* tetragonal CaTaGe (P4/nmm): r2SCAN meta-GGA states at Fermi level with spin-orbit coupling 0.48 per eV per atom
* cubic ordered Ta₀.₅Nb₀.₅Fe (Fm-3m): r2SCAN meta-GGA log moment slope with log volume 2.83, hydrostatic bulk modulus 191 GPa
* monoclinic IrPS (P2₁/c): r2SCAN meta-GGA cohesive energy with spin-orbit coupling 5.07 eV/atom
* orthorhombic Sr₃Ni₃Cu (Cmcm): r2SCAN meta-GGA states at the Fermi level per eV per atom of its element (Sr 4d) 0.40, states at the Fermi level per eV per atom of its element (Ni 3d) 0.73, states at the Fermi level per eV per atom of its element (Cu 3d) 0.13
* Sr3CaMn2Ti2O12 (Cmm2): r2SCAN+U hole mass (along a) 1.8 m_e, hole mass (along b) 1.9 m_e, hole mass (along c) 1.9 m_e
* orthorhombic La₄Pd₃Zn (Pmm2): r2SCAN meta-GGA interband ε2 (3 eV) 10, interband ε2 (5 eV) 6.2
* hexagonal Au₂InAl₂ (P6₃/mmc): r2SCAN meta-GGA states at the Fermi level 0.35 per eV per atom
* monoclinic Na₇Al₂Sb₅ (P2₁/m): r2SCAN + SOC r2SCAN gap with the coupling 0.52 eV
* CsBi2Br7 (P-1): r2SCAN+rVV10 elastic constant (C45) 0.3 GPa, elastic constant (C46) -0.7 GPa, elastic constant (C56) 1.0 GPa
* monoclinic Y₄AuAsTe₂ (P2/m): r2SCAN+rVV10 mean interband ε2 from 800 to 2500 nm 18
* BaGa4O7 (Pmn21): r2SCAN meta-GGA bulk modulus 42 GPa
* CoGaIO6 (P-31c): r2SCAN meta-GGA electron density of states mass 0.42 m_e, effective density of conduction states at 300 K 6.7e+18 per cm³, distance to the next conduction band of its spin 0.63 eV, hole mass 14 m_e, hole density of states mass 33 m_e, effective density of valence states at 300 K 4.7e+21 per cm³
* monoclinic GeSe₂F₅ (C2/m): r2SCAN+rVV10 shear modulus 16.4 GPa, Young's modulus 42.1 GPa, Poisson ratio 0.29, density 4.24 g/cm³, hydrostatic bulk modulus 22.9 GPa, universal anisotropy index 16
* monoclinic Nd₂AlGe₆ (C2/m): r2SCAN meta-GGA volume 21.2 Å³ per atom
* hexagonal Ti₅Si₃B (P6₃/mcm): r2SCAN meta-GGA field gradient Vzz (Si) -3.51 ×10²¹ V/m², field gradient's asymmetry (Si) 0.85, field gradient Vzz (B) 0.75 ×10²¹ V/m², field gradient's asymmetry (B) 0.00, quadrupole coupling size (B) 0.733 MHz, highest NQR line (B) 0.366 MHz
* monoclinic K₂Be₂Si₃O₉ (P2₁/c): r2SCAN meta-GGA bulk over shear modulus 1.58, longitudinal sound speed 7.44 km/s, transverse sound speed 4.36 km/s, mean sound speed 4.83 km/s, Debye temperature 615 K, minimum lattice thermal conductivity 1.6 W/(m K)